Calculated properties

At the r2SCAN meta-GGA level, TiNbN<sub>2</sub> (No. 123) shows a Raman efficiency of the strongest peak of 0 ×10⁻⁹ per cm per sr and a sum of the scattering efficiencies of all Raman lines of 0 ×10⁻⁹ per cm per sr.
According to r2SCAN meta-GGA, YbPdH3 (Pm-3m) has a Raman efficiency of the strongest peak of 0 ×10⁻⁹ per cm per sr and a sum of the scattering efficiencies of all Raman lines of 0 ×10⁻⁹ per cm per sr.
At the r2SCAN meta-GGA level, B2 WMo (No. 221) shows a Raman efficiency of the strongest peak of 0 ×10⁻⁹ per cm per sr and a sum of the scattering efficiencies of all Raman lines of 0 ×10⁻⁹ per cm per sr.
At the r2SCAN meta-GGA level, Ti2ON (P4/mmm) shows a Raman efficiency of the strongest peak of 0 ×10⁻⁹ per cm per sr and a sum of the scattering efficiencies of all Raman lines of 0 ×10⁻⁹ per cm per sr.
At the r2SCAN meta-GGA level, MoZn7 (Fm-3m) shows a Raman efficiency of the strongest peak of 0 ×10⁻⁹ per cm per sr and a sum of the scattering efficiencies of all Raman lines of 0 ×10⁻⁹ per cm per sr.
According to r2SCAN meta-GGA, L10 TiIr has a Raman efficiency of the strongest peak of 0 ×10⁻⁹ per cm per sr and a sum of the scattering efficiencies of all Raman lines of 0 ×10⁻⁹ per cm per sr.
According to r2SCAN meta-GGA, MoZn<sub>6</sub> (No. 225) has a Raman efficiency of the strongest peak of 0 ×10⁻⁹ per cm per sr and a sum of the scattering efficiencies of all Raman lines of 0 ×10⁻⁹ per cm per sr.
According to r2SCAN meta-GGA, NbN (Fm-3m) has a Raman efficiency of the strongest peak of 0 ×10⁻⁹ per cm per sr and a sum of the scattering efficiencies of all Raman lines of 0 ×10⁻⁹ per cm per sr.
At the r2SCAN+U level, cubic perovskite LaTiO<sub>3</sub> shows a Raman efficiency of the strongest peak of 0 ×10⁻⁹ per cm per sr and a sum of the scattering efficiencies of all Raman lines of 0 ×10⁻⁹ per cm per sr.
According to r2SCAN meta-GGA, HfTiN<sub>2</sub> (No. 123) has a Raman efficiency of the strongest peak of 0 ×10⁻⁹ per cm per sr and a sum of the scattering efficiencies of all Raman lines of 0 ×10⁻⁹ per cm per sr.
At the r2SCAN+rVV10 level, AsTe (Fm-3m) shows a Raman efficiency of the strongest peak of 0 ×10⁻⁹ per cm per sr and a sum of the scattering efficiencies of all Raman lines of 0 ×10⁻⁹ per cm per sr.
At the r2SCAN meta-GGA level, rock-salt ScS shows a Raman efficiency of the strongest peak of 0 ×10⁻⁹ per cm per sr and a sum of the scattering efficiencies of all Raman lines of 0 ×10⁻⁹ per cm per sr.
At the r2SCAN meta-GGA level, beta1-NiZn (No. 123) shows a Raman efficiency of the strongest peak of 0 ×10⁻⁹ per cm per sr and a sum of the scattering efficiencies of all Raman lines of 0 ×10⁻⁹ per cm per sr.
According to r2SCAN meta-GGA, MgTi<sub>3</sub>N (No. 221) has a Raman efficiency of the strongest peak of 0 ×10⁻⁹ per cm per sr and a sum of the scattering efficiencies of all Raman lines of 0 ×10⁻⁹ per cm per sr.
According to r2SCAN meta-GGA, rock-salt VN has a Raman efficiency of the strongest peak of 0 ×10⁻⁹ per cm per sr and a sum of the scattering efficiencies of all Raman lines of 0 ×10⁻⁹ per cm per sr.
According to r2SCAN meta-GGA, NiCu<sub>3</sub> (No. 65) has a Raman efficiency of the strongest peak of 0 ×10⁻⁹ per cm per sr and a sum of the scattering efficiencies of all Raman lines of 0 ×10⁻⁹ per cm per sr.